Formula & Symmetry & System & Method & Remark & Result \\
\hline
AuIn & P3m1 & -3% biaxial strain in the (0001) plane & PBE & - & electronic DOS in a window of about ±0.4 eV centered on the Fermi energy 0.339 states/eV per atom; strain-induced change in total energy 5.133 meV per atom; average in-plane normal stress (+ tensile, − compressive) -1.150 GPa \\
MnCoB2 & I-4m2 & - & PET-OMat-S (machine-learned potential) & without LO-TO splitting & top zone-centre optical mode 738 cm-1 \\